AM05 predicts that zinc-blende MnSe (remark: not the ground state) has a density of states within about 0.2 eV of the Fermi energy of 0.252 states/eV per atom, an average Fermi velocity of 1.771 10⁵ m/s, a spin polarization P close to the Fermi level of -31.53 % and a largest atomic spin magnetic moment of 4.552 Bohr magnetons.
DFT (PBE) predicts that Tl₂BiSbTe₄ (space group C2/m) (+1.5% axial strain along [100] at fixed cross-section) has an elastic strain energy of 0.794 meV/atom and a uniaxial stress (tension positive) of 0.574 GPa.
r2SCAN meta-GGA gives YCo₂F₈ (space group I4̄2m) a computed gap between occupied and unoccupied bands at the sampled k-points (may overestimate the band gap, reported as 0 below 0.1 eV) of 0.00 eV.
PET-OMat-S (machine-learned potential) predicts that RuIrNi2Si8 (space group P4/mmm) (remark: without LO-TO splitting) has a highest phonon wavenumber at q = 0 (without LO–TO splitting) of 405 1/cm.